Simulation summary

With mBEEF, we obtain for the (100) surface of CsSbF4 (C2) (3.8 Å film) an EA of 2.4 eV.
Calculations on Cs₂F₆FeRb(110) (Fm-3m) (d_slab = 13.0 Å) with EV93 yield an EA of 3.1 eV.
With DFT (LDA), we obtain for an atomically thin sheet of BiCO₃ an EA of 3.3 eV.
With HISS+SOC, we obtain for bromine replacing iodine in a sheet of thorium nitride iodide (ThNI) (x_Br = 12.5%) an EA of 2.5 eV.